Simulation summary

At the ωB97M-V//r²SCAN+rVV10 level, the reaction O-H* + HfCp(NMe2)3 → O-Hf(C5H5)(NMe2)2* + HNMe2 (HfCp(NMe2)3 = (cyclopentadienyl)tris(dimethylamido)hafnium) at a full inhibitor layer of 1,2,4-triazole (bound by triazole + OH* → C2H2N3* + H2O; 3.4 per nm²) on amorphous SiO$_{2}$ with 4.1×10¹⁴ OH/cm² (surface cell area 1.45 nm²) (remark: not checked against measurements; one patch of a glass that a learned potential made; the slab has a lower form) shows a reaction energy between isolated reactants and isolated products of -0.29 eV.

At the r²SCAN level, cobalt impurity atoms dissolved in TaC (Fm$\bar{3}$m, no. 225) (chemical-potential range limited by precipitation of the pure elements or by vacancies forming spontaneously, without other compounds as competing phases) (remark: this method missed its lab check) shows an equilibrium activation energy for diffusion by the Ta vacancy mechanism, relative to its most stable site (Ta-rich limit) of 6.89 eV, a Ta-rich equilibrium activation enthalpy of diffusion via V_C, with its most stable site as the zero of energy of 2.84 eV, a C-rich equilibrium activation enthalpy of diffusion via V_Ta, with its most stable site as the zero of energy of 6.26 eV and an equilibrium activation energy for diffusion by the C vacancy mechanism, relative to its most stable site (C-rich limit) of 4.73 eV.

According to PBEsol + Landauer transport, the P-doped Σ3 (112)[1$\bar{1}$0] symmetric tilt grain boundary of fcc Rh (at interstitial sites, 5.65 atoms nm⁻² of solute) (remark: the same calculation in r2SCAN missed its lab check on pure metals' clean boundaries; may not be converged) has a RA_doped − RA_clean of 0.099 fΩ m², a resistance-area product of 0.485 fΩ m², a mean reflection coefficient for electrons of 52.7 % and a ballistic Landauer conductance per unit area of 1.087 ×10¹⁵ S/m².

At the r²SCAN on HSE06 geometries level, P on Si's site next to a vacancy of N in beta-Si3N4 (P63/m) (charge -1, spin 1/2, on the N site with 3 Si at a mean 1.74 Å, about C1 symmetry, nucleus: N with 3 Si at 1.72 to 1.81 Å, 3.3 Å from the atom with the most spin) (remark: this charge is never the stable one) shows a ¹⁴N nuclear quadrupole coupling constant of -2.21 MHz and a spin density integrated over the atom's Voronoi cell of 0.047 electrons.